Computed values

When substitutional vanadium on the Sn site in NiAs-type SnCu (1 of 16 replaced) is calculated with r²SCAN+D3(BJ)-ATM, the ΔE_sub is 1.4 eV.